DFT results

GGA-PBEsol gives SnIn₂AgAu₄ in Pmm2 a formation energy per atom of -0.14 eV per atom.
PBE+U predicts that NiK₂GeO₄ in Pc has a formation energy per atom of -1.86 eV per atom.
PW91 gives FeS in P6₃/mmc (remark: doubtful: it includes the strain energy of another functional's geometry) a formation energy per atom of -0.27 eV per atom. Experiment gives FeS (α, P-62c) a formation enthalpy of -23.9 kcal/mol (298 K).
PW91 predicts that Hg₆S₅Se in P3m1 has a formation energy per atom of -0.44 eV per atom.
SevenNet-l3i5 (machine-learned potential) gives BiAlPb₂O₆ in Fm-3m a formation energy per atom of -1.39 eV per atom.
SevenNet-0 (machine-learned potential) predicts that SnMgO₃ in C2/m has a formation energy per atom of -2.06 eV per atom.
r²SCAN gives MoHfCN in R3m a formation energy per atom of -0.92 eV per atom.
AM05 predicts that Bi₂CTe in Cm (remark: doubtful: it includes the strain energy of another functional's geometry) has a formation energy per atom of 0.77 eV per atom.
GGA-PBE gives Pt6HgSn in R-3m (remark: doubtful: it includes the strain energy of another functional's geometry) a formation energy per atom of 0.01 eV per atom.
r²SCAN gives ordered Ta₀.₃₇₅Nb₀.₆₂₅N in Pm (remark: doubtful: it includes the strain energy of another functional's geometry) a formation energy per atom of -1.28 eV per atom.
GGA-PBE gives CoNb₄Si in P4/mcc a formation energy per atom of -0.36 eV per atom.
MACE-MPA-0 (machine-learned potential) gives TaBiO₄ in Cmmm (initial structure: P2/m) a formation energy per atom of -2.29 eV per atom.
MACE-MPA-0 (machine-learned potential) predicts that ordered Mg₀.₅Cd₀.₅Ge₀.₅Si₀.₅O₃ in R3 has a formation energy per atom of -2.19 eV per atom.
SevenNet-l3i5 (machine-learned potential) gives WNb₃Ti₂N₆ in P3m1 a formation energy per atom of -1.04 eV per atom.
GGA-PBEsol gives ZrSiC₂ in P6₃mc (remark: doubtful: it includes the strain energy of another functional's geometry) a formation energy per atom of 0.01 eV per atom.
rSCAN predicts that LaGe₂TaO₈ in I-4m2 (remark: doubtful: it includes the strain energy of another functional's geometry) has a formation energy per atom of -2.53 eV per atom.